DFT results

With PBEsol, we obtain for a neutral vacancy on the U sublattice (V_U) in UMnO₄ (Imma, orthorhombic) (periodic cell with 24 atoms) (remark: doubtful: the moment doesn't fit the electron count, so bands are partly filled on this k-mesh) a total magnetic moment per cell of 13.33 Bohr magnetons and a maximum site-projected spin moment of 3.107 Bohr magnetons.

Calculations on an As-on-Ge substitution (As_Ge) in CaMgGe (P4/nmm, tetragonal) (sublattice concentration 1/8) with PBEsol (remark: doubtful: the moment doesn't fit the electron count, so bands are partly filled on this k-mesh) yield a total magnetic moment per cell of 0.624 Bohr magnetons and a maximum site-projected spin moment of 0.034 Bohr magnetons.

Calculations on a neutral vacancy on the O sublattice (V_O) (site 4 of 5) in potassium neodymium tungstate (KNdW₂O₈) (C2/m, monoclinic) (periodic cell with 24 atoms) with r2SCAN (remark: doubtful: the cell isn't fully relaxed) yield a total magnetic moment per cell of 8 Bohr magnetons and a maximum site-projected spin moment of 2.868 Bohr magnetons.

Calculations on Ru substituting for Ga (site 1 of 2) in In3Ga2Al3P8 (Cm) (1 in 4) with PBEsol (remark: doubtful) yield a total magnetic moment per cell of 0.106 Bohr magnetons and a maximum site-projected spin moment of 0.037 Bohr magnetons.

Calculations on a neutral vacancy on the F sublattice (v_F) (site 1 of 2) in LiVF₆ (C2/m, monoclinic) (periodic cell with 32 atoms) with r2SCAN yield a total magnetic moment per cell of 1 Bohr magnetons and a maximum site-projected spin moment of 0.599 Bohr magnetons.

Calculations on a Bi-on-Sn substitution (Bi_Sn) in antiperovskite Ca₃SnO (Pm3̄m, cubic) (sublattice concentration 1/8) with r2SCAN (remark: doubtful) yield a total magnetic moment per cell of 0.498 Bohr magnetons and a maximum site-projected spin moment of 0.009 Bohr magnetons.

Calculations on a neutral vacancy on the N sublattice (V_N) (next to 3 Cr and 3 Nb) in Nb₂MoCrN₄ (Pm, monoclinic) (periodic cell with 32 atoms) with HSE06 yield a total magnetic moment per cell of 0.034 Bohr magnetons and a maximum site-projected spin moment of 2.896 Bohr magnetons.

With WC, we obtain for a Pd-on-Li substitution (Pd_Li) in ilmenite-type lithium niobate (sublattice concentration 1/8) a total magnetic moment per cell of 1 Bohr magnetons and a maximum site-projected spin moment of 0.733 Bohr magnetons.

With HSE06, we obtain for Ag substituting for Cu in CuCr2O4 (I41/amd) (1 in 4) (remark: doubtful) a total magnetic moment per cell of 20 Bohr magnetons and a maximum site-projected spin moment of 2.843 Bohr magnetons.

Calculations on a neutral vacancy on the O sublattice (V_O) in α-K₃NiO₂ (periodic cell with 24 atoms) with r2SCAN+rVV10 yield a total magnetic moment per cell of 4 Bohr magnetons and a maximum site-projected spin moment of 0.844 Bohr magnetons.

Calculations on a Zr-on-Pt substitution (Zr_Pt) in L12 CrPt₃ (sublattice concentration 1/24) with PBEsol (remark: doubtful) yield a total magnetic moment per cell of 22.9 Bohr magnetons.

With r2SCAN+rVV10, we obtain for a Sb-on-Cd substitution (Sb_Cd) (next to 3 S and 1 Te) in Cd₂Zn₄S₃Te₃ (P3m1, trigonal) (sublattice concentration 1/8) a total magnetic moment per cell of 1 Bohr magnetons and a maximum site-projected spin moment of 0.330 Bohr magnetons.

Calculations on a Fe-on-Te substitution (Fe_Te) (site 1 of 5) in Ga₇Te₁₀ (R32, rhombohedral) (sublattice concentration 1/20) with r2SCAN0 yield a total magnetic moment per cell of 2 Bohr magnetons and a maximum site-projected spin moment of 3.009 Bohr magnetons.

Calculations on a neutral vacancy on the Rb sublattice (V_Rb) in Rb₂PtH₆ (Fm3̄m, cubic) (periodic cell with 36 atoms) with r2SCAN yield a total magnetic moment per cell of 1 Bohr magnetons and a maximum site-projected spin moment of 0.025 Bohr magnetons.

Calculations on a neutral vacancy on the Ta sublattice (V_Ta) in K₃TaSeTe₃ (R3m, rhombohedral) (periodic cell with 32 atoms) with PBEsol yield a total magnetic moment per cell of 1 Bohr magnetons and a maximum site-projected spin moment of 0.168 Bohr magnetons.

With N12, we obtain for a neutral vacancy on the Sr sublattice (V_Sr) (10-fold site) in Sr₃Cr₂O₈ (C2, monoclinic) (periodic cell with 26 atoms) a total magnetic moment per cell of 2 Bohr magnetons and a maximum site-projected spin moment of 0.899 Bohr magnetons.

Calculations on a Sb-on-Te substitution (Sb_Te) in Cd₂HgS₂Te (I4̄m2, tetragonal) (sublattice concentration 1/5) with r2SCAN+D3(BJ) yield a total magnetic moment per cell of 1 Bohr magnetons and a maximum site-projected spin moment of 0.244 Bohr magnetons.

With PBEsol, we obtain for a Fe-on-Al substitution (Fe_Al) (site 3 of 3) in In₃Al₃P₅Sb (Pm, monoclinic) (sublattice concentration 1/6) (remark: doubtful: the moment doesn't fit the electron count, so bands are partly filled on this k-mesh) a total magnetic moment per cell of 4.11 Bohr magnetons and a maximum site-projected spin moment of 3.020 Bohr magnetons.

With r2SCAN+rVV10, we obtain for a neutral vacancy on the In sublattice (V_In) (site 2 of 2) in InGaAl₂N₄ (P3m1, trigonal) (periodic cell with 48 atoms) a total magnetic moment per cell of 3 Bohr magnetons and a maximum site-projected spin moment of 0.650 Bohr magnetons.

With PBEsol, we obtain for a Co-on-Rh substitution (Co_Rh) (6-fold site) in Yb₄Rh₇Sb₆ (Im3̄m, cubic) (sublattice concentration 1/14) (remark: doubtful) a total magnetic moment per cell of 1.522 Bohr magnetons.

With PBEsol, we obtain for a Se-on-Cl substitution (Se_Cl) (site 2 of 2) in Na₂CaPbCl₆ (R3, rhombohedral) (sublattice concentration 1/18) a total magnetic moment per cell of 1 Bohr magnetons and a maximum site-projected spin moment of 0.671 Bohr magnetons.

With AK13, we obtain for Na substituting for Al (4-fold site) in Ca2Al2O5 (Ima2) (1 in 8) (remark: doubtful: the moment doesn't fit the electron count, so bands are partly filled on this k-mesh) a total magnetic moment per cell of 1.778 Bohr magnetons and a maximum site-projected spin moment of 0.433 Bohr magnetons.

Calculations on I substituting for Te (4-fold site) in CsAlTe2 (C2) (1 in 16) with PBEsol+D3 yield a total magnetic moment per cell of 1 Bohr magnetons and a maximum site-projected spin moment of 0.181 Bohr magnetons.

Calculations on Cr substituting for Fe (site 1 of 2) in Cs6Fe2O5 (Cm) (1 in 4) with LDA yield a total magnetic moment per cell of 2 Bohr magnetons and a maximum site-projected spin moment of 3.082 Bohr magnetons.

Calculations on a Mn-on-Zn substitution (Mn_Zn) in zinc telluride (ZnTe) (sublattice concentration 1/16) with LDA yield a total magnetic moment per cell of 5 Bohr magnetons and a maximum site-projected spin moment of 4.634 Bohr magnetons.

With rVV10, we obtain for a Rh-on-W substitution (Rh_W) in tetragonal calcium tungstate (25% Rh-doped) a total magnetic moment per cell of 1.001 Bohr magnetons and a maximum site-projected spin moment of 0.408 Bohr magnetons.

With r2SCAN+D3(BJ)-ATM, we obtain for a Cd-on-Na substitution (Cd_Na) (site 1 of 2) in sodium tetrathiotantalate (Na₃TaS₄) (I4̄2m, tetragonal) (sublattice concentration 1/15) a total magnetic moment per cell of 1 Bohr magnetons and a maximum site-projected spin moment of 0.143 Bohr magnetons.

Calculations on Nb substituting for Bi in Bi2O2Se (I4/mmm) (1 in 10) with r2SCAN+rVV10 yield a total magnetic moment per cell of 1.926 Bohr magnetons and a maximum site-projected spin moment of 0.953 Bohr magnetons.

With MVS, we obtain for a neutral Au vacancy in K2AuAgO4 (Amm2) (32-atom cell) a total magnetic moment per cell of 2.993 Bohr magnetons and a maximum site-projected spin moment of 0.776 Bohr magnetons.

Calculations on a neutral vacancy on the Sb sublattice (V_Sb) (next to 4 In) in InAl₂As₂Sb (P3m1, trigonal) (periodic cell with 48 atoms) with HSE06 (remark: doubtful) yield a total magnetic moment per cell of 0.000 Bohr magnetons and a maximum site-projected spin moment of 0.002 Bohr magnetons.

Calculations on a P-on-S substitution (P_S) (site 6 of 8) in ordered Cd₀.₁₂₅Zn₀.₈₇₅S (Pm, monoclinic) (sublattice concentration 1/16) with MS-PBEl (remark: doubtful) yield a total magnetic moment per cell of 0.333 Bohr magnetons and a maximum site-projected spin moment of 0.093 Bohr magnetons.

Calculations on In substituting for Si (site 2 of 2) in Hf3Si3N8 (C2) (1 in 6) with PBEsol yield a total magnetic moment per cell of 0.999 Bohr magnetons and a maximum site-projected spin moment of 0.146 Bohr magnetons.